Calculated properties

DFT (r2SCAN) gives La2Co2Te (P63/mmc) an unsigned quadrupole coupling constant (QCC) of Co of 27.5 MHz, a Co NQR frequency ν_NQR (highest line) of 5.90 MHz, a Vzz at the Te nucleus of 7.32 ×10²¹ V/m² and an EFG asymmetry parameter η at the Te site of 0.00.
DFT (r2SCAN) predicts that BaMgPdSn2 (I-4m2) has an unsigned quadrupole coupling constant (QCC) of Mg of 1.44 MHz, a Mg NQR frequency ν_NQR (highest line) of 0.433 MHz, a Vzz at the Pd nucleus of 0.42 ×10²¹ V/m², an EFG asymmetry parameter η at the Pd site of 0.00, an unsigned quadrupole coupling constant (QCC) of Pd of 6.76 MHz and a Pd NQR frequency ν_NQR (highest line) of 2.03 MHz.
DFT (r2SCAN) predicts that CuS2 (R-3m) has an unsigned quadrupole coupling constant (QCC) of S of 30.1 MHz and a S NQR frequency ν_NQR (highest line) of 15.0 MHz.
r²SCAN+rVV10 predicts that K3Sc3ZrTe8 (R-3m) has an unsigned quadrupole coupling constant (QCC) of Sc of 3.26 MHz, a Sc NQR frequency ν_NQR (highest line) of 0.660 MHz, a Vzz at the Zr nucleus of -0.93 ×10²¹ V/m², an EFG asymmetry parameter η at the Zr site of 0.00, an unsigned quadrupole coupling constant (QCC) of Zr of 3.94 MHz and a Zr NQR frequency ν_NQR (highest line) of 1.18 MHz.
DFT (r2SCAN) predicts that HfZr2Rh2CuAl3 (Amm2) has an unsigned quadrupole coupling constant (QCC) of Cu of 20.9 MHz and a Cu NQR frequency ν_NQR (highest line) of 10.4 MHz.
DFT (r2SCAN) predicts that Sr2Pd4GeAs3 (P-4m2) has an unsigned quadrupole coupling constant (QCC) of Ge of 55.4 MHz and a Ge NQR frequency ν_NQR (highest line) of 9.23 MHz.
r²SCAN+rVV10 gives Sr3GeO (Imma) an unsigned quadrupole coupling constant (QCC) of O of 0.165 MHz and an O NQR frequency ν_NQR (highest line) of 0.048 MHz.
DFT (r2SCAN) predicts that HfPt6In (P4/mmm) has an unsigned quadrupole coupling constant (QCC) of In of 34.2 MHz and an In NQR frequency ν_NQR (highest line) of 5.69 MHz.
DFT (r2SCAN) predicts that Hf2MnSi2 (P4/mbm) has an unsigned quadrupole coupling constant (QCC) of Mn of 5.11 MHz, a Mn NQR frequency ν_NQR (highest line) of 1.53 MHz, a Vzz at the Si nucleus of -1.95 ×10²¹ V/m² and an EFG asymmetry parameter η at the Si site of 0.69.
r²SCAN+rVV10 gives Sr2BiGeSe5 (Cmc21) an unsigned quadrupole coupling constant (QCC) of Ge of 30.4 MHz and a Ge NQR frequency ν_NQR (highest line) of 4.94 MHz.
DFT (r2SCAN) gives Nd2MgRuO6 (P2_1/c) an unsigned quadrupole coupling constant (QCC) of Ru of 194 MHz and a Ru NQR frequency ν_NQR (highest line) of 55.2 MHz.
DFT (r2SCAN) gives lanthanum fluoride molybdate (P2_1/c) an unsigned quadrupole coupling constant (QCC) of Mo of 2.29 MHz, a Mo NQR frequency ν_NQR (highest line) of 0.610 MHz, a Vzz at the F nucleus of 1.69 ×10²¹ V/m² and an EFG asymmetry parameter η at the F site of 0.91.